First-principles data

Compound, Space group, Functional, Average volume per atom [A^3/atom]
ZrTiTe2Se2, P2/m, r2SCAN+D3(BJ), 26.5
Cs4RbCuSb2, R-3m, SevenNet-0 (machine-learned potential), 46.6
La2Ga2Te2SeS, Pm, DFT (PBEsol), 25.6
Ta3NbAs2P2, Cm, PET-MAD-S 1.6 (machine-learned potential), 16.6
MgSn2As2, R-3m, r2SCAN meta-GGA, 24.1
La2RhAl4Ge2, I4/mmm, PET-OMAD-S (machine-learned potential), 20.3
LaPt4CuGa2, C2/m, DFT (PBEsol), 17.0
Y2Sc2Cu4O4Te3Se, I4mm, SevenNet-0 (machine-learned potential), 17.6
Fe2CoNi3, Cmmm, DFT (PBEsol), 10.7
Ta2Mo, P4/mmm, DFT (PBEsol), 16.8
ordered TiIn0.5Al0.5, P4/mmm, r2SCAN meta-GGA, 17.5
CaMg5Zn2, Immm, DFT-LDA, 20.7
YbAgIn2, Cmcm, PET-OMat-S (machine-learned potential), 23.3
ScIn2AlN4, Pm, DFT-LDA, 13.5
SrLaCu2Ga12, I4/mmm, SevenNet-l3i5 (machine-learned potential), 19.4
Ru4Al, I4/m, SOGGA, 13.4
Hf3ZrFe4, P4/mmm, DFT (PBEsol), 15.0
Ge2TeSe6, C2/m, rev-vdW-DF2, 24.5
Au4Ag2Sn3, C2/m, BEEF-vdW, 21.8
InAlGaP3, Cm, DFT (PBEsol), 22.1
Ba3Pd2PtMn3Ga3, Cm, r2SCAN meta-GGA, 24.9
Co2NiAl5, I4mm, DFT (PBEsol), 12.4
Y4RuIr2, R-3m, r2SCAN meta-GGA, 22.3
Au2In2SnBi, R3m, r2SCAN meta-GGA, 25.5